{"formula": "K3W2Mo4As6", "sg": "I4/mmm", "xc": "r2SCAN", "ρ [g/cm^3]": 6.55, "energy relative to the most stable decomposition products [meV atom⁻¹]": 44, "cohesion energy [eV per atom]": 4.22, "Fermi-level density of states [per eV per atom]": 0.13}
{"formula": "WGe2", "sg": "I4/mmm", "measured": "density = 12.1 g/cm³ (MoSi2 type, X-ray density, Ge-rich limit of homogeneity range, X-ray powder diffraction)", "xc": "r2SCAN", "ρ [g/cm^3]": 12.10, "energy relative to the most stable decomposition products [meV atom⁻¹]": 127, "cohesion energy [eV per atom]": 5.12, "Fermi-level density of states [per eV per atom]": 0.19}
{"formula": "CsSn2I5", "sg": "I4/mcm", "xc": "r2SCAN+rVV10", "ρ [g/cm^3]": 5.15, "energy relative to the most stable decomposition products [meV atom⁻¹]": 6, "cohesion energy [eV per atom]": 2.73}
{"formula": "B2 LiMg", "xc": "PBE", "ρ [g/cm^3]": 1.28, "energy relative to the most stable decomposition products [meV atom⁻¹]": -13, "cohesion energy [eV per atom]": 1.62, "Fermi-level density of states [per eV per atom]": 0.42}
{"formula": "FeOCl-type ZrNCl", "xc": "vdW-DF-cx", "ρ [g/cm^3]": 3.88, "energy relative to the most stable decomposition products [meV atom⁻¹]": 64}
{"formula": "CaMo6S8", "sg": "R-3", "xc": "r2SCAN", "ρ [g/cm^3]": 5.17, "cohesion energy [eV per atom]": 5.00, "Fermi-level density of states [per eV per atom]": 0.681}
{"formula": "La2Ni2In", "sg": "Cmmm", "xc": "PBE", "ρ [g/cm^3]": 7.23, "energy relative to the most stable decomposition products [meV atom⁻¹]": -30, "cohesion energy [eV per atom]": 4.52, "Fermi-level density of states [per eV per atom]": 0.71}
{"formula": "HoNiC", "sg": "P4_2/mmc", "xc": "r2SCAN", "ρ [g/cm^3]": 8.82, "energy relative to the most stable decomposition products [meV atom⁻¹]": -29, "Fermi-level density of states [per eV per atom]": 0.35}
{"formula": "geikielite (MgTiO3)", "measured": "density = 3.91 g/cm³ (hexagonal)", "xc": "r2SCAN", "ρ [g/cm^3]": 3.90, "energy relative to the most stable decomposition products [meV atom⁻¹]": -20, "cohesion energy [eV per atom]": 6.22}
{"formula": "LuSnSbO6", "sg": "Pna21", "xc": "r2SCAN", "ρ [g/cm^3]": 7.82, "energy relative to the most stable decomposition products [meV atom⁻¹]": 11, "cohesion energy [eV per atom]": 5.37}
{"formula": "LiLuO2", "sg": "I4_1/amd", "xc": "r2SCAN", "ρ [g/cm^3]": 7.45, "energy relative to the most stable decomposition products [meV atom⁻¹]": 8, "cohesion energy [eV per atom]": 6.03}
{"formula": "Li2BaTh3Ge4", "sg": "R-3m", "xc": "r2SCAN", "ρ [g/cm^3]": 7.19, "energy relative to the most stable decomposition products [meV atom⁻¹]": 4, "cohesion energy [eV per atom]": 4.58, "Fermi-level density of states [per eV per atom]": 0.23}